Calculations on SnGe3S2Se2 (Pm) with optB88-vdW yield a CBM effective mass of 0.34 m₀.
Calculations on Al4Ga3InO12 (R3) with AM05 yield a CBM effective mass of 0.33 m₀.